{"formula": "W5Mo2", "sg": "C2/m", "xc": "PET-OMat-S (machine-learned potential)", "Hill shear modulus [GPa]": 136.1, "Young's modulus (Voigt–Reuss–Hill average) [GPa]": 351.5}
{"formula": "monoclinic Ga3Se2S", "sg": "Cm, No. 8", "xc": "PET-MAD-S 1.6+D3(BJ) (machine-learned potential)", "Hill shear modulus [GPa]": 20.01, "Young's modulus (Voigt–Reuss–Hill average) [GPa]": 50.25}
{"formula": "cubic Sn5Si3", "sg": "P-43m, No. 215", "xc": "DFT (r2SCAN)", "Hill shear modulus [GPa]": 36.37, "Young's modulus (Voigt–Reuss–Hill average) [GPa]": 89.90, "highest Gamma-point phonon wavenumber of the calculated cell [cm⁻¹]": 333.1, "mixing energy relative to Si and Sn in the Fd-3m structure [meV per atom]": 142.2}
{"formula": "orthorhombic Si7C3Ge4", "sg": "Imm2, No. 44", "xc": "PET-OMAD-S (machine-learned potential)", "Hill shear modulus [GPa]": 62.15, "Young's modulus (Voigt–Reuss–Hill average) [GPa]": 158.6, "isotropic Poisson ratio (VRH)": 0.276, "Vickers hardness predicted by an empirical model [GPa]": 9.384}
{"formula": "monoclinic PtNi5", "sg": "C2/m, No. 12", "xc": "SevenNet-l3i5 (machine-learned potential)", "Hill shear modulus [GPa]": 68.88, "Young's modulus (Voigt–Reuss–Hill average) [GPa]": 186.2, "isotropic Poisson ratio (VRH)": 0.352, "longitudinal wave velocity of the polycrystalline aggregate [km/s]": 5.139, "isotropic aggregate VS [km/s]": 2.456, "Debye temperature derived from elastic moduli [K]": 360.8}
{"formula": "trigonal Sr3HfTi2O9", "sg": "P-3m1, No. 164", "xc": "SevenNet-l3i5 (machine-learned potential)", "Hill shear modulus [GPa]": 95.07, "Young's modulus (Voigt–Reuss–Hill average) [GPa]": 238.7, "elastic stiffness constant C11 [GPa]": 287.6, "elastic stiffness constant C12 [GPa]": 100.1, "elastic stiffness constant C13 [GPa]": 103.4, "elastic stiffness constant C33 [GPa]": 273.8}
{"formula": "monoclinic Mg3ZnF8", "sg": "C2/m, No. 12", "xc": "SevenNet-0 (machine-learned potential)", "Hill shear modulus [GPa]": 43.44, "Young's modulus (Voigt–Reuss–Hill average) [GPa]": 112.0}
{"formula": "L10 CuNi", "experiment": "Cu0.5Ni0.5 (alloy, Fm-3m): Young's modulus = 200 GPa (film, homogeneous annealed foil, (111) texture, in-plane, microtensile test)", "xc": "PET-OMat-S (machine-learned potential)", "Hill shear modulus [GPa]": 67.62, "Young's modulus (Voigt–Reuss–Hill average) [GPa]": 180.0, "mixing energy relative to Ni and Cu in the Fm-3m structure [meV per atom]": 40.28, "isotropic Poisson ratio (VRH)": 0.331, "longitudinal wave velocity of the polycrystalline aggregate [km/s]": 5.435, "isotropic aggregate VS [km/s]": 2.730}
{"formula": "monoclinic AlInGa2O6", "sg": "Cm, No. 8", "xc": "MACE-MPA-0 (machine-learned potential)", "Hill shear modulus [GPa]": 48.22, "Young's modulus (Voigt–Reuss–Hill average) [GPa]": 129.0, "highest Gamma-point phonon wavenumber of the calculated cell [cm⁻¹]": 716.8, "isotropic Poisson ratio (VRH)": 0.337, "longitudinal wave velocity of the polycrystalline aggregate [km/s]": 6.000, "isotropic aggregate VS [km/s]": 2.974}
{"formula": "trigonal Mo2WO9", "sg": "P-3m1, No. 164", "xc": "PET-OMAD-S (machine-learned potential)", "Hill shear modulus [GPa]": 117.3, "Young's modulus (Voigt–Reuss–Hill average) [GPa]": 299.0, "highest Gamma-point phonon wavenumber of the calculated cell [cm⁻¹]": 994.9}
{"formula": "orthorhombic Na3Pb2", "sg": "Cmmm, No. 65", "xc": "DFT (LDA)", "Hill shear modulus [GPa]": 8.27, "Young's modulus (Voigt–Reuss–Hill average) [GPa]": 21.72}
{"formula": "rhombohedral CdTl4As4Se", "sg": "R3m, No. 160", "xc": "MACE-MPA-0+D3(BJ) (machine-learned potential)", "Hill shear modulus [GPa]": 9.09, "Young's modulus (Voigt–Reuss–Hill average) [GPa]": 25.70, "elastic stiffness constant C11 [GPa]": 65.19, "elastic stiffness constant C12 [GPa]": 44.15, "elastic stiffness constant C13 [GPa]": 39.77, "elastic stiffness constant C33 [GPa]": 65.97}
{"formula": "KIn2Ga", "sg": "F-43m", "xc": "DFT-PBEsol", "Hill shear modulus [GPa]": 2.81, "Young's modulus (Voigt–Reuss–Hill average) [GPa]": 8.18, "highest Gamma-point phonon wavenumber of the calculated cell [cm⁻¹]": 170.9, "isotropic Poisson ratio (VRH)": 0.456}
{"formula": "rhombohedral CeTiS2", "sg": "R-3m, No. 166", "xc": "MACE-MPA-0 (machine-learned potential)", "Hill shear modulus [GPa]": 41.92, "Young's modulus (Voigt–Reuss–Hill average) [GPa]": 107.3, "elastic stiffness constant C11 [GPa]": 117.0, "elastic stiffness constant C12 [GPa]": 43.12, "elastic stiffness constant C13 [GPa]": 72.58, "elastic stiffness constant C33 [GPa]": 134.8}
{"formula": "VPtNi", "sg": "Imm2", "xc": "MACE-MPA-0 (machine-learned potential)", "Hill shear modulus [GPa]": 103.8, "Young's modulus (Voigt–Reuss–Hill average) [GPa]": 273.2}
{"formula": "monoclinic HfTi3AuZn", "sg": "Cm, No. 8", "xc": "PET-OMat-S (machine-learned potential)", "Hill shear modulus [GPa]": 47.75, "Young's modulus (Voigt–Reuss–Hill average) [GPa]": 126.0, "highest Gamma-point phonon wavenumber of the calculated cell [cm⁻¹]": 271.3, "excess enthalpy over a mechanical mixture of C2/m Hf4AuZn and C2/m Ti4AuZn [meV per atom]": 18.13}
{"formula": "monoclinic Bi2Sb2SeTe5", "sg": "Cm, No. 8", "xc": "SevenNet-l3i5+D3(BJ) (machine-learned potential)", "Hill shear modulus [GPa]": 15.95, "Young's modulus (Voigt–Reuss–Hill average) [GPa]": 41.75, "isotropic Poisson ratio (VRH)": 0.308}
{"formula": "tetragonal MgCdO2", "sg": "P4/mmm, No. 123", "xc": "DFT-PBEsol", "Hill shear modulus [GPa]": 70.46, "Young's modulus (Voigt–Reuss–Hill average) [GPa]": 182.8, "excess enthalpy over a mechanical mixture of Fm-3m MgO and Fm-3m CdO [meV per atom]": 137.6, "isotropic Poisson ratio (VRH)": 0.298, "longitudinal wave velocity of the polycrystalline aggregate [km/s]": 6.361, "isotropic aggregate VS [km/s]": 3.415}
{"formula": "tetragonal Cd2SSe", "sg": "P-4m2, No. 115", "xc": "Stillinger-Weber (force field)", "Hill shear modulus [GPa]": 35.94, "Young's modulus (Voigt–Reuss–Hill average) [GPa]": 89.14, "elastic stiffness constant C11 [GPa]": 107.6, "elastic stiffness constant C12 [GPa]": 26.48, "elastic stiffness constant C13 [GPa]": 37.37, "elastic stiffness constant C33 [GPa]": 96.96}
{"formula": "Al2InGa2P5", "sg": "Imm2", "xc": "GFN1-xTB (tight binding)", "Hill shear modulus [GPa]": 35.32, "Young's modulus (Voigt–Reuss–Hill average) [GPa]": 90.97, "highest Gamma-point phonon wavenumber of the calculated cell [cm⁻¹]": 402.7, "excess enthalpy over a mechanical mixture of I-4m2 In3Ga2P5 and I-4m2 Al3Ga2P5 [meV per atom]": -66.59}
{"formula": "monoclinic Ga5AsSb4", "sg": "Cm, No. 8", "xc": "DFT-PBEsol", "Hill shear modulus [GPa]": 32.44, "Young's modulus (Voigt–Reuss–Hill average) [GPa]": 81.14, "isotropic Poisson ratio (VRH)": 0.251, "Vickers hardness predicted by an empirical model [GPa]": 4.899, "longitudinal wave velocity of the polycrystalline aggregate [km/s]": 4.195, "isotropic aggregate VS [km/s]": 2.421}
{"formula": "tetragonal FeSbO4", "sg": "I4_1md, No. 109", "xc": "CHGNet 0.3.0 (machine-learned potential)", "Hill shear modulus [GPa]": 57.79, "Young's modulus (Voigt–Reuss–Hill average) [GPa]": 151.3, "elastic stiffness constant C11 [GPa]": 257.9, "elastic stiffness constant C12 [GPa]": 14.61, "elastic stiffness constant C13 [GPa]": 97.57, "elastic stiffness constant C33 [GPa]": 281.8}
{"formula": "trigonal Mg2VBr6", "sg": "P-31m, No. 162", "xc": "MACE-MPA-0+D3(BJ) (machine-learned potential)", "Hill shear modulus [GPa]": 25.33, "Young's modulus (Voigt–Reuss–Hill average) [GPa]": 63.46, "elastic stiffness constant C11 [GPa]": 73.35, "elastic stiffness constant C12 [GPa]": 26.98, "elastic stiffness constant C13 [GPa]": 27.73, "elastic stiffness constant C33 [GPa]": 73.55}
{"formula": "antiperovskite Sc3InN", "sg": "Pm-3m, No. 221", "xc": "SevenNet-l3i5 (machine-learned potential)", "Hill shear modulus [GPa]": 57.61, "Young's modulus (Voigt–Reuss–Hill average) [GPa]": 142.8, "elastic stiffness constant C11 [GPa]": 189.2, "elastic stiffness constant C12 [GPa]": 42.66, "elastic stiffness constant C44 [GPa]": 49.01}